DFT results

We ran r2SCAN meta-GGA on a Fe atom occupying a Co lattice site (site 2 of 2) in Co2B2O5 (P-1) (1 in 8) and found that its M_tot per cell is 25 Bohr magnetons and its largest atomic spin magnetic moment is 3.559 Bohr magnetons.